| Compound | Symmetry | Case | Theory | Remark | Result |
|---|---|---|---|---|---|
| parallel bilayer of H-WTe2 on PtS2 midway between AbC AbA and AbC BcB stacking | - | sites lettered from the bottom, anions in capitals, strained to a common lattice | HSE06-D3(BJ) on r²SCAN+rVV10 geometries | not checked against measurements; sensitive to the layer spacing, which this method didn't relax | energy relative to AbC AbA stacking 28.94 meV per unit cell |
| Ga-site-doped GaP (F-43m) with 7.7×10²⁰ Zn atoms per cm³ (3.12% of that sublattice) | - | periodic array of neutral dopants, at the undoped r2SCAN lattice, no spin-orbit coupling | r²SCAN | not checked against measurements | shift of the valence band edge on doping (aligned at the host's cores) 0.090 eV; spectral weight kept by the valence band edge 97 %; share of the valence band edge on Zn 2.2 %; shift of the conduction band edge on doping (aligned at the host's cores) 0.063 eV; spectral weight kept by the conduction band edge 99 %; share of the conduction band edge on Zn 0.8 % |
| fcc Cu bicrystal with substitutional Se at its Σ5 (210)[001] symmetric tilt boundary | - | one Se atom per 0.14 nm² of boundary, pulled along its normal at 0 K with the lateral lattice held, 30-site bicrystal 3.6 Å across at its narrowest with boundaries 12 Å apart, strain counted from the clean bicrystal's length | r²SCAN | not fully relaxed | radius of the largest void, to the nearest nucleus (at 24% strain) 2.9 Å; largest lateral slip between neighbouring atoms (at 24% strain) 2.7 Å |
| m-HfO₂ | - | Ca-Sn pair (Ca_Hf–Sn_Hf), charge -1, spin 1/2, about C1 symmetry, nucleus: O with 3 Hf at 2.05 to 2.13 Å, 4.93 Å from the atom with the most spin | r²SCAN on HSE06 geometries | this charge is never the stable one; the sign means little, as η is near 1 | quadrupole coupling eQVzz/h of ¹⁷O -0.53 MHz |
| Nb₂O₅ in the amorphous state | - | reaction Nb-O + HBr → Nb-Br + H-O of one molecule with one Nb-O bond, at one 1.94 Å bond picked as typical, with the attacked Nb bonded to 7 O, and the leaving O to 2 Nb at an angle of 166° to the bond | r²SCAN+rVV10 | not checked against measurements; a learned potential made the glass; the search is unsure in glasses with a metal | energy of the molecule beside the bond before it reacts (relative to the free gas and the empty glass) 0.87 eV |
| wurtzite AlN | P6₃mc | Y-vacancy pair (Y_Al–V_N), in its lowest form at each charge | r²SCAN | not checked against measurements | relaxation volume (charge 0) 9.9 Å³; slope of the formation energy with tensile biaxial strain in the (001) plane (charge 0) -188 meV/%; slope of the formation energy with tensile strain under uniaxial stress along [100] (charge 0, minimum over orientations) -90 meV/%; slope of the formation energy with tensile strain under uniaxial stress along [100] (charge 0, maximum over orientations) -21 meV/% |
| bare r-SnO₂(110) (rutile phase) | - | Hf atom (in C9H17HfN2; bonded to 2 N and 5 C, and to O of the surface) of reacted HfCp(NMe2)3 (split into C9H17HfN2 (on O) and C2H6N (on Sn)), coverage 0.78 per nm² | HSE06 ΔSCF on r²SCAN+rVV10 geometries | its lab check passed, but had no case like this; its calibration, in a metal, may not carry over; other products may be lower; less sure for a transition metal in a compound | core-level Hf 4f7/2 binding energy (from the vacuum level of the adsorbate-free surface, calibrated to one measured line) 22.07 eV |
| RuF₅ on Al-terminated RuAl(100) with 14.9 preadsorbed Al atoms per nm² | - | 1.07 nm² cell | RPBE//rev-vdW-DF2 | the same calculation in rev-vdW-DF2 missed its lab check on clean surfaces; the surface itself rearranges; it may split as it lands; the layer is metastable | adsorption energy (negative if bound) -6.09 eV; change in adsorption energy from the clean surface (positive if weaker) 1.68 eV |